formula & space group & system & theory & result \\
\hline
LaPrS3 & #62 & temperature: 300 & hybrid DFT (HSE06) & lattice thermal conductivity along the c axis at 300 K (BTE, HSE06) 1.74 W/m-K \\
Cd2FeSbO6 & R3 & - & Boltzmann equation in r2SCAN & wave-like tunneling fraction of the lattice thermal conductivity at 300 K from the Boltzmann transport equation with r2SCAN 4.28 %; average frequency-normalised phonon linewidth at 300 K (Boltzmann transport, r2SCAN) 2.28 % \\
Mg2HgCdSe4 & #121 & - & AMSET without the carriers' screening of phonons (r2SCAN's bands fitted to HSE06's, with spin-orbit coupling) & hole mobility at 600 K (AMSET) 6 cm² V⁻¹ s⁻¹; AMSET-calculated p-type power factor maximized over carrier concentration at 600 K 7.1 μW/(cm K²); p-type Seebeck coefficient S (10¹⁹ cm⁻³, 600 K, AMSET) 439 uV/K; maximum p-type thermoelectric figure of merit at 600 K (assumed κL) 0.31; hole drift mobility along the second-best axis at T = 600 K from AMSET 6 cm² V⁻¹ s⁻¹; Fröhlich scattering rate for holes in the pristine material at 600 K 288.1 per ps \\
In2AlBi3 & #119 & - & r2SCAN+rVV10 & total magnetic moment per atom 0.0 μ_B/atom \\